Re2S2SeTe, sheet by r2SCAN+rVV10 => density of states within about 0.2 eV of the Fermi level 0.320 states/eV per atom
Ruddlesden-Popper Sr2MoO4, +1.2% shear, axes [110] and [001] by r2SCAN => density of states within about 0.2 eV of the Fermi level 0.336 states/eV per atom, energy relative to the unstrained cell 0.404 meV/atom, shear stress 0.765 GPa
β-brass (CuZn) (space group Pm-3m) by PBEsol => density of states within about 0.2 eV of the Fermi level 0.245 states/eV per atom, mean Fermi velocity 13.53 10⁵ m/s, shear modulus (Hill average) 38.23 GPa, Young's modulus (Hill average) 104.8 GPa, elastic constant C11 144.3 GPa, elastic constant C12 130.9 GPa [experiment: shear modulus 36.9 GPa (298 K, Hill average of single-crystal elastic constants, ultrasonic), C11 129 GPa (298 K, adiabatic), C12 109.7 GPa (bcc, single crystal, ordered); CuZn (bcc): Young's modulus 98.067 GPa (polycrystal)]
intermetallic PtNi4Al5 (space group P4/m) by rMGGAC => density of states within about 0.2 eV of the Fermi level 0.377 states/eV per atom
V2OF5 (space group C2) by PBEsol => density of states within about 0.2 eV of the Fermi level 0.546 states/eV per atom, spin polarisation near the Fermi level 100 %
tantalum cobalt silicide TaCo4Si5 (space group P4/mmm) by HSE06 => density of states within about 0.2 eV of the Fermi level 0.320 states/eV per atom
Sc2NiInO6 (space group R3) by optB88-vdW => density of states within about 0.2 eV of the Fermi level 0.358 states/eV per atom, spin polarisation near the Fermi level 100 %, largest spin moment on one atom 0.753 μB
intermetallic LaPd6Pb (space group P4/mmm) by PBEsol => density of states within about 0.2 eV of the Fermi level 0.255 states/eV per atom, shear modulus (Hill average) 51.66 GPa, Young's modulus (Hill average) 138.3 GPa, elastic constant C11 197.1 GPa, elastic constant C12 109.8 GPa, elastic constant C13 118.0 GPa
2H-NbS2, (0001) biaxial strain, ε = +0.75% by r2SCAN+D3(BJ) => density of states within about 0.2 eV of the Fermi level 0.915 states/eV per atom, energy relative to the unstrained cell 1.551 meV/atom, mean in-plane stress, positive in tension 1.842 GPa
Hf3InO (space group Cmcm), on the lattice of Ti3InO by r2SCAN => density of states within about 0.2 eV of the Fermi level 0.390 states/eV per atom
potassium zirconium tantalum oxide K2ZrTaO6 (space group Fm-3m), (001) biaxial strain, ε = +2.25% by HSEsol => density of states within about 0.2 eV of the Fermi level 0.449 states/eV per atom, energy relative to the unstrained cell 17.34 meV/atom, mean in-plane stress, positive in tension 8.719 GPa
intermetallic Y3NiZn2Al3 (space group P-62m), uniaxially strained by -2% along [0001] by LDA => density of states within about 0.2 eV of the Fermi level 0.660 states/eV per atom
Ni5GeSi (space group P4/mmm) by WC => density of states within about 0.2 eV of the Fermi level 0.256 states/eV per atom
C40 TiSi2 (space group P6222), at 3 GPa by HLE17 => density of states within about 0.2 eV of the Fermi level 0.433 states/eV per atom
zirconium copper silicide ZrCuSi (space group P63/mmc) by HSE12s => density of states within about 0.2 eV of the Fermi level 0.312 states/eV per atom
Ru2Sb3 (space group R-3c) by HSE06 => density of states within about 0.2 eV of the Fermi level 0.494 states/eV per atom
cesium silver fluoride CsAgF4 (space group P4/mmm) by r2SCAN => density of states within about 0.2 eV of the Fermi level 0.205 states/eV per atom
ruthenium nickel germanide Ru2NiGe2 (space group I4mm) by WC (remark: doubtful: the average over energy may be far from the value at the Fermi level itself, and can even change the other way) => density of states within about 0.2 eV of the Fermi level 0.911 states/eV per atom
Mg2Pd6B (space group Fm-3m) by HSE03 => density of states within about 0.2 eV of the Fermi level 0.186 states/eV per atom
BAl3N3Sb (space group P3m1) by SCAN => density of states within about 0.2 eV of the Fermi level 0.153 states/eV per atom
Co6BGe2 (space group P-62m) by BLYP => density of states within about 0.2 eV of the Fermi level 1.067 states/eV per atom, spin polarisation near the Fermi level -47.43 %, largest spin moment on one atom 0.998 μB
InGa4P2N2Sb (space group Cm), at 5 GPa by PBEsol => density of states within about 0.2 eV of the Fermi level 0.080 states/eV per atom
intermetallic Sc4CoNi3 (space group Pmm2) by vdW-DF3-opt2 => density of states within about 0.2 eV of the Fermi level 0.809 states/eV per atom
ordered Sr0.5Ca1.5RhAgN (space group Fmmm) by HSE06 => density of states within about 0.2 eV of the Fermi level 0.337 states/eV per atom, shear modulus (Hill average) 39.90 GPa, Young's modulus (Hill average) 101.5 GPa, Poisson's ratio (Hill average) 0.272, longitudinal speed of sound in a polycrystal 4.851 km/s, transverse speed of sound in a polycrystal 2.714 km/s
Zr3S3Se2Te (space group Cm) by rev-vdW-DF2 => density of states within about 0.2 eV of the Fermi level 0.158 states/eV per atom
Au (space group Fm-3m), +2.4% uniaxial strain along [110], other dimensions held by MS1 => density of states within about 0.2 eV of the Fermi level 0.285 states/eV per atom, mean Fermi velocity 13.42 10⁵ m/s
Cr3Ge (space group Pm-3n), -0.5% uniaxial strain along [111] by mBEEF => density of states within about 0.2 eV of the Fermi level 0.699 states/eV per atom, energy relative to the unstrained cell 0.338 meV/atom, uniaxial stress, positive in tension -1.697 GPa
RhCu (space group I41/amd) by PBEsol => density of states within about 0.2 eV of the Fermi level 1.356 states/eV per atom, mean Fermi velocity 2.130 10⁵ m/s
L12 Pt3In (space group Pm-3m), -1.6% uniaxial strain along [110] by HSE06 => density of states within about 0.2 eV of the Fermi level 0.521 states/eV per atom, mean Fermi velocity 5.647 10⁵ m/s
Pd4NiAuSn2 (space group Pmmm), on the lattice of Pd4NiCuSn2 by HISS => density of states within about 0.2 eV of the Fermi level 0.256 states/eV per atom
intermetallic CaRh3Sn2 (space group P6/mmm), fixed CaRh3Ge2 cell by LDA (remark: doubtful) => density of states within about 0.2 eV of the Fermi level 0.248 states/eV per atom
HfSb (space group R3m) by PBEsol => density of states within about 0.2 eV of the Fermi level 0.339 states/eV per atom, mean Fermi velocity 3.008 10⁵ m/s, energy relative to the P63/mmc structure 46.14 meV/atom